First-principles data

At the diffusion Monte Carlo on cohesion (with LDA's fixed nodes) level, Ba$_4$MgSi$_2$N$_6$ in Fddd shows a diffusion Monte Carlo cohesive energy of 4.76 eV atom⁻¹.

According to r2SCAN, barium thiosilicate in Pnma has an average volume per atom of 26.5 Å³ per atom.

At the the RPA on formation and cohesion (on r2SCAN's orbitals) level, Ti3Si in P63/mmc (remark: from hcp Ti) shows a formation energy from exact exchange plus RPA correlation (EXX+RPA) of -0.43 eV atom⁻¹.

At the r2SCAN level, the (101) surface of Cs3CoF5 in I4/mcm shows an IP of 3.99 eV.

According to r2SCAN, pseudobrookite-type aluminum titanate has a theoretical electronic band gap of 3.47 eV.

At the r2SCAN level, half-Heusler ScPdSb shows a K$_0$ of 109 GPa.

At the r2SCAN+rVV10 level, anti-Ruddlesden-Popper Ba$_4$Sb$_2$O in I4/mmm shows a crystallographic density D$_x$ of 5.35 g cm⁻³, an energy relative to competing phases of -62 meV/atom and an E$_{coh}$ of 4.29 eV atom⁻¹.

At the diffusion Monte Carlo on cohesion (with LDA's fixed nodes) level, Ba(BrO$_3$)$_2$·H$_2$O in C2/c shows a diffusion Monte Carlo cohesive energy of 3.19 eV atom⁻¹.

At the PBEsol level, the (001) surface of Ni$_3$Sn$_4$ in C2/m (spin polarization neglected) shows a work function Φ of 4.37 eV.

According to r2SCAN, ScZrFe$_4$ in F$\bar{4}$3m has a K$_0$ of 131 GPa.

At the r2SCAN level, ThNi$_2$Al in P6$_3$/mmc shows an enthalpy of formation of -0.57 eV atom⁻¹.

At the PBEsol+DMFT at 600 K with a fixed double counting level, Sc$_6$Rh$_7$Al$_{16}$ in Fm$\bar{3}$m shows a share of the density of states projected onto magnetic ions at the poorer gap edge in dynamical mean-field theory (0 if there is no gap or a wide band sets it) of 0.00 %.

According to r2SCAN+rVV10, Rb2TcCl6 in Fm-3m has a net spin moment of 0.00 Bohr magnetons per atom.

According to r2SCAN+rVV10, the (001) surface of Na$_2$LiP$_3$O$_9$·4H$_2$O in P$\bar{1}$ has an IP of 7.56 eV.

According to r2SCAN, SrZr(PO$_4$)$_2$ in P$\bar{1}$ has an average volume per atom of 13.1 Å³ per atom.

According to r2SCAN+U, MgMnTi$_2$O$_6$ in R$\bar{3}$ has a K$_0$ of 177 GPa.